Computed values

When Ba5P3 [R-3m] is calculated with r2SCAN+rVV10, the E_form is -1.03 eV/atom.

When MgSi2O5 [P2/c, monoclinic] is calculated with r2SCAN meta-GGA, the E_form is -3.01 eV/atom.

When CsBe2ScAl6V2O18 [R-3m, rhombohedral] is calculated with r2SCAN meta-GGA, the E_form is -3.08 eV/atom.

We ran r2SCAN meta-GGA on Sm3NiAlO7 [P6_3, hexagonal] and found that its E_form is -3.22 eV/atom.

We ran r2SCAN+rVV10 on Mg6SbAsN2 [Fm-3m, cubic] and found that its E_form is -0.84 eV/atom.

When Ti4GeSi3 [P2_1/m, monoclinic] is calculated with r2SCAN meta-GGA, the E_form is -0.75 eV/atom.

When La5Al3Ti3O18 [P-1, triclinic] is calculated with HSE06 hybrid DFT, the E_form is -3.42 eV/atom.

When MgThGe3O9 [R-3] is calculated with r2SCAN meta-GGA, the E_form is -2.50 eV/atom.

When Cs4Na2Li2Cu2Ga2Se5S3 [C2, monoclinic] is calculated with HSEsol, the E_form is -1.12 eV/atom.

We ran r2SCAN meta-GGA on Zr8Pb5C6 [P2/m] and found that its E_form is -0.72 eV/atom.

When ZnNi4O5 [C2/m] is calculated with r2SCAN+U, the E_form is -1.30 eV/atom.

We ran HSE06 hybrid DFT on Mg2ZnO3 [P-3m1] and found that its E_form is -2.34 eV/atom.

When La3GeN [Pm-3m, cubic] is calculated with r2SCAN meta-GGA, the E_form is -1.04 eV/atom.

When Mo3GaSi5 [P3_221, trigonal] is calculated with r2SCAN meta-GGA, the E_form is -0.41 eV/atom.

We ran r2SCAN+rVV10 on (CO2)(BCl3) [P6_3/mmc, hexagonal] and found that its E_form is -1.24 eV/atom.

When Cu2CoGe [Pmmn] is calculated with r2SCAN meta-GGA, the E_form is 0.09 eV/atom.

When Cu3Cd2Si [P4_132, cubic] is calculated with r2SCAN meta-GGA, the E_form is -0.01 eV/atom.

We ran r2SCAN meta-GGA on Sr3Rh2 [R-3, rhombohedral] and found that its E_form is -0.16 eV/atom.

We ran r2SCAN meta-GGA on ScGe5Nb18S36 [P321, trigonal] and found that its E_form is -1.18 eV/atom.

When SrYSc4Ga2Si2S2 [Cmcm, orthorhombic] is calculated with r2SCAN meta-GGA, the E_form is -1.21 eV/atom.

We ran r2SCAN+rVV10 on La2O3 [R-3c, rhombohedral] and found that its E_form is -3.69 eV/atom. Experimentally, La2O3 (hexagonal, P-3m1) has a formation enthalpy of -428.7 kcal/mol (298.15 K).

We ran r2SCAN meta-GGA on Sc2Bi2N [P-3m1, trigonal] and found that its E_form is -1.08 eV/atom.

We ran r2SCAN meta-GGA on PtHgCd [P-62m, hexagonal] and found that its E_form is -0.16 eV/atom.

When Bi13O20 [P23] is calculated with r2SCAN meta-GGA, the E_form is -1.25 eV/atom.